Task: estimate the DFT (r2SCAN) result for TiTa3S6 (space group P6322).
Answer: magnitude of the S quadrupole coupling constant 3.75 MHz and highest pure quadrupole resonance frequency of sulfur 1.89 MHz

Task: estimate the DFT (r2SCAN) result for CaIrZn (space group Imma).
Answer: magnitude of the Ir quadrupole coupling constant 628 MHz and highest pure quadrupole resonance frequency of iridium 314 MHz

Q: What does DFT (r2SCAN) give for NaIrTl2H6 (space group P-3m1)?
A: The EFG tensor eigenvalue Vzz for Ir is -6.45 ×10²¹ V/m² and the Ir quadrupolar asymmetry parameter ηQ is 0.00.

Task: estimate the r²SCAN+U result for Cu3Ni(OH)6Cl2 (space group R-3m) (at T = 300 K).
Answer: percentage contribution of tunneling to thermal conductivity 5

Q: What does DFT (r2SCAN) give for Sr2OsH6 (space group Fm-3m) (at T = 300 K)?
A: The thermal diffusivity due to phonons is 7.4 mm²/s and the heat-capacity-weighted phonon–phonon linewidth in per cent of frequency is 0.99.

Q: What does DFT (r2SCAN) give for MnRh2Ir (space group P4/mmm)?
A: The EFG tensor eigenvalue Vzz for Rh is -1.07 ×10²¹ V/m² and the Rh quadrupolar asymmetry parameter ηQ is 0.77.

Q: What does r²SCAN+rVV10 give for Cs2NbI2Br4 (space group I4/mmm)?
A: The mean Bader charge on cesium atoms is 0.85 e, the mean Bader charge on niobium atoms is 1.88 e, the mean Bader charge on iodine atoms is -0.55 e and the mean Bader charge on bromine atoms is -0.62 e.

Q: What does DFT (r2SCAN) give for Li2MgIr (space group P-43m)?
A: The EFG tensor eigenvalue Vzz for Ir is 0.64 ×10²¹ V/m², the Ir quadrupolar asymmetry parameter ηQ is 0.00, the magnitude of the Ir quadrupole coupling constant is 12.6 MHz and the highest pure quadrupole resonance frequency of iridium is 6.28 MHz.

Q: What does DFT (r2SCAN) give for 197Au Mössbauer spectroscopy of Hf3Au2Al4 (space group C2/m)?
A: The QS(Au) is 1.03 mm/s, the EFG tensor eigenvalue Vzz for Au is 9.72 ×10²¹ V/m² and the Au quadrupolar asymmetry parameter ηQ is 0.10.

Q: What does DD-RSH-CAM give for Sb on the Te site in MgTe2O5 (space group Pbcn) (remark: further charges may be stable)?
A: The acceptor ionization energy (0/−1) is 1.10 eV and the trap depth Ec − Et (0/−1) is 3.16 eV.

Q: What does r²SCAN with spin–orbit coupling give for Tl2Mn3S6 (space group C2/m)?
A: The Tl orbital moment for magnetization along [0.04 0 1] is -0.023 μB and the Tl orbital magnetic moment (spin quantization axis along b) is -0.022 μB.

Task: estimate the DFT (r2SCAN) result for Ta2O5 (space group Pmmn).
Answer: per-axis rms displacement of Ta atoms from equilibrium at 298 K 0.058 Å and per-axis rms displacement of O atoms from equilibrium at 298 K 0.090 Å

Q: What does DFT (r2SCAN) give for SrIrF6 (space group Fm-3m)?
A: The unsigned on-site spin magnetic moment (Ir, w/ SOC) is 0.00 μB and the net spin moment with SOC is 0.01 μB per formula unit.

Task: estimate the HSE06 with spin–orbit coupling result for holes in the valence band of BaTeSe (space group Imm2).
Answer: S (300 K, doping 1e+21 cm⁻³) -13 μV/K

Task: estimate the DFT (r2SCAN) result for 189Os Mössbauer spectroscopy of Rb2K3OsO6 (space group C2/m).
Answer: quadrupole coupling eQV_zz at the Os site 12.54 mm/s, EFG tensor eigenvalue Vzz for Os 17.6 ×10²¹ V/m² and Os quadrupolar asymmetry parameter ηQ 0.07

Task: estimate the r²SCAN+rVV10 result for Ba4RhS (space group C2/m).
Answer: ρλ along the worst axis 125 ×10⁻¹⁶ Ω m²

Task: estimate the r²SCAN with spin–orbit coupling result for Fe5Si (space group Cmmm).
Answer: m_orb(Si) for M ∥ a -0.002 μB and orbital moment of Si for c-axis magnetisation -0.002 μB

Task: estimate the r²SCAN+rVV10 result for the 193Ir Mössbauer spectrum of C14H15F6IrO (space group P-1).
Answer: QS(Ir) -3.26 mm/s, EFG tensor eigenvalue Vzz for Ir -21.0 ×10²¹ V/m² and Ir quadrupolar asymmetry parameter ηQ 0.18

Task: estimate the hybrid DFT (HSE06) result for CdPa4O10 (space group I4/m).
Answer: calculated band gap Eg 0.10 eV

Task: estimate the DFT (r2SCAN) result for Ra2HgF8 (space group Immm).
Answer: EFG tensor eigenvalue Vzz for Hg 8.09 ×10²¹ V/m², Hg quadrupolar asymmetry parameter ηQ 0.48, magnitude of the Hg quadrupole coupling constant 75.7 MHz and highest pure quadrupole resonance frequency of mercury 39.3 MHz

Task: estimate the r²SCAN+U+rVV10 result for TlGeVBr6 (space group P312).
Answer: TC 21 K, mean-field critical temperature 31 K, magnon energy bandwidth 12 meV, quadratic spin-wave dispersion coefficient 45 meV Å² and exchange stiffness A 0.13 pJ/m

Q: What does r²SCAN+U give for BaEuCu2Se2F2 (space group P4mm)?
A: The Weiss temperature θW is -1.2 K.

Q: What does r²SCAN+rVV10 give for BaAu2O4(112) deposited on GaP(110)?
A: The interfacial work of separation is 2.24 J/m^2 and the interface dipole (ID) is 0.37 eV.

Task: estimate the r²SCAN with spin–orbit coupling result for YCo2RuC (space group P4/mmm).
Answer: orbital moment of Co for c-axis magnetisation 0.023 μB

Task: estimate the r²SCAN with spin–orbit coupling result for holes in AgCu3In4Te8 (space group P1) (remark: The undoped crystal's own electrons and holes change the coefficient by 10 μV/K or more up to 10¹⁸ per cm³ at 600 K and up to 10¹⁹ at 900 K, and the second set's often at heavier doping and lower temperature too. Those values, of which some even have their sign reversed, hang on the gap, and on giving electrons and holes the same relaxation time. r2SCAN usually makes a gap too narrow. HSE06 gives these bands a gap of 0.75 eV).
Answer: peak thermoelectric power factor per relaxation time at 900 K 27 ×10¹⁰ W/(m K² s)

Task: estimate the r²SCAN with spin–orbit coupling result for Ni9GaSn2 (space group P4/mmm).
Answer: MAE density 0.096 MJ/m³ and MAE 0.017 meV per magnetic atom

Task: estimate the r²SCAN with HSE06 band edges result for a vacant Y site in YTa3N6 (space group P21/m) (atomic chemical potentials pinned by the products of host decomposition).
Answer: formation energy E_f of the defect with charge +1 for a Fermi level at the top of the valence band 2.75 eV

Task: estimate the DFT (r2SCAN) result for Ho3Os4Si13 (space group Pm-3n).
Answer: EFG tensor eigenvalue Vzz for Os -1.40 ×10²¹ V/m², Os quadrupolar asymmetry parameter ηQ 0.00, magnitude of the Os quadrupole coupling constant 29.0 MHz and highest pure quadrupole resonance frequency of osmium 14.5 MHz

Task: estimate the G0W0 and the Wannier-Mott model, for the lowest exciton, which may be dark or indirect result for zinc-blende copper monobromide (using the r²SCAN-relaxed structure) (remark: with the binding by the Wannier–Mott model).
Answer: calculated optical band gap 2.37 eV
Measurements on CuBr (F-43m) find a band gap of 3.0 eV.

Task: estimate the r²SCAN+rVV10 result for KBi2 (space group Fd-3m).
Answer: SOC-corrected formation energy -0.379 eV per atom

Q: What does DFT (r2SCAN) give for BaCoIrP2 (space group I-4m2)?
A: The EFG tensor eigenvalue Vzz for Ir is 4.36 ×10²¹ V/m², the Ir quadrupolar asymmetry parameter ηQ is 0.00, the magnitude of the Ir quadrupole coupling constant is 86.0 MHz and the highest pure quadrupole resonance frequency of iridium is 43.0 MHz.

Task: estimate the hybrid DFT (HSE06) result for holes in the valence band of delafossite PrCuO2.
Answer: peak thermoelectric power factor per relaxation time at 300 K 30 ×10¹⁰ W/(m K² s), peak thermoelectric power factor per relaxation time at 600 K 54 ×10¹⁰ W/(m K² s) and peak thermoelectric power factor per relaxation time at 900 K 68 ×10¹⁰ W/(m K² s)